{"compound": "tetragonal BaV₂P₂N", "space_group": "P4/mmm", "method": "a learned potential, on a structure that the potential relaxed and DFT didn't", "volume after relaxation with a machine-learning interatomic potential instead of DFT [Å³ per atom]": 16.91, "ΔEf with both energy and relaxation from an ML potential instead of DFT [eV per atom]": -1.000, "ML-potential decomposition energy (negative if stable, structure relaxed by the potential and not by DFT) [meV/atom]": 85}
{"compound": "cubic Ni₄Zn₃Ge (nickel zinc germanide)", "space_group": "Im3̄m", "method": "a learned potential, on a structure that the potential relaxed and DFT didn't", "volume after relaxation with a machine-learning interatomic potential instead of DFT [Å³ per atom]": 11.80, "ΔEf with both energy and relaxation from an ML potential instead of DFT [eV per atom]": -0.300, "ML-potential decomposition energy (negative if stable, structure relaxed by the potential and not by DFT) [meV/atom]": 10}